DFT results

When a (100)-oriented surface of tetragonal ScRh2Si2 in I4/mmm (5.9-Å-thick slab) is calculated with MGGAC, the work function is 4.56 eV.
When orthorhombic Mg2Hf3ZrIn2 in Fmmm is calculated with PET-OMat-S (machine-learned potential), the volume is 21.5 Å³/atom.
We ran MACE-MPA-0 (machine-learned potential) on a (11-20)-oriented surface of rhombohedral Ir2CoPt in R3m (4.0-Å-thick slab) and found that its surface energy is 2.47 J/m2.
We ran LDA on a (100)-oriented surface of monoclinic ZrHgS2 in C2/c (15.5-Å-thick slab) (remark: doubtful: it includes the strain energy of another functional's geometry) and found that its surface energy is 0.32 J/m2.
When Br substituting for S in Be3ZnS2Se2 in Cmm2 (1 in 8) is calculated with r²SCAN, the lattice constant a is 7.358 Å, the lattice constant b is 7.349 Å, the lattice constant c is 5.135 Å and the change in volume per atom is 1.728 %.
When a (010)-oriented surface of MnP-type iridium monosilicide in Pnma (9.7-Å-thick slab) is calculated with vdW-DF3-opt1 (remark: doubtful: it includes the strain energy of another functional's geometry), the surface energy is 2.20 J/m2.
We ran HSE on lead at the gallium position (Pb_{Ga}) (site 4 of 4) in rhombohedral InGa4Al3Sb8 in R3m (1 of 16 replaced) and found that its calculated gap between filled and empty levels is 0.000 eV.
We ran r²SCAN on Cu4Al3GaTe8 in C2 and found that its volume is 27.4 Å³/atom.
We ran Stillinger-Weber (force field) on monoclinic Hg8SeS3Te4 in C2 and found that its shear modulus (Hill average) is 16.82 GPa, its Young's modulus (Hill average) is 45.42 GPa, its highest zone-centre vibration of the computed cell is 332.9 cm⁻¹, its energy of mixing from Hg2SeTe and Hg2STe in the I-42d structure is 0.898 meV/atom, its Poisson's ratio (Hill average) is 0.350 and its longitudinal speed of sound in a polycrystal is 3.010 km/s.
We ran HSE on a neutral missing oxygen atom (Va_{O}) (next to 1 V and 1 W) in tetragonal VNbW2O10 in P4mm (28 atoms/cell) and found that its calculated widest gap near the Fermi level is 1.502 eV, its calculated gap between filled and empty levels is 0.922 eV, its net spin moment of the cell is 2 μB and its largest spin moment on one atom is 1.691 μB.
We ran rVV10 on a 2D form of trigonal zirconium tungstate in P-3m1 (1-layer-thick film) and found that its electron affinity is 5.46 eV.
We ran HISS on the (010) surface of ZrNbNiP in P21/m (8.9 Å film) and found that its calculated band gap is 0.00 eV.